Calculations on CaMgTl2Br5Cl [P1] with DFT (PBEsol) yield an ε_∞ (isotropic average) of 4.019 and a static refractive index n(0) averaged over directions of 2.005.
With r2SCAN meta-GGA, we obtain for monoclinic strontium aluminate [C2] an ε_∞ (isotropic average) of 2.752 and a static refractive index n(0) averaged over directions of 1.659. As measured, SrAl2O4 (P21) has a refractive index of 1.663 (at 589 nm, greatest principal value).
With r2SCAN+D4, we obtain for monoclinic ordered K2Se0.5S2.5 [Cm] an ε_∞ (isotropic average) of 4.003 and a static refractive index n(0) averaged over directions of 2.001.
Calculations on RbTaF6 [Fm-3m] with r2SCAN+D3(BJ)-ATM yield an ε_∞ (isotropic average) of 1.665, a static refractive index n(0) averaged over directions of 1.290 and a Δn (n_e − n_o) of 0.000.
Calculations on monoclinic Mg2Ge2As3P [C2] with r2SCAN meta-GGA yield an ε_∞ (isotropic average) of 9.576 and a static refractive index n(0) averaged over directions of 3.095.
With DFT (PBEsol), we obtain for orthorhombic Cs3AuBr2 [Immm] an ε_∞ (isotropic average) of 3.036 and a static refractive index n(0) averaged over directions of 1.742.
Calculations on CsRb3Au2Bi2 [Pm] with DFT (PBEsol) (remark: doubtful) yield an ε_∞ (isotropic average) of 8.489 and a static refractive index n(0) averaged over directions of 2.914.
With DFT (PBEsol), we obtain for Cs2KInCl6 [R-3] an ε_∞ (isotropic average) of 2.787, a static refractive index n(0) averaged over directions of 1.669 and a Δn (n_e − n_o) of 0.004.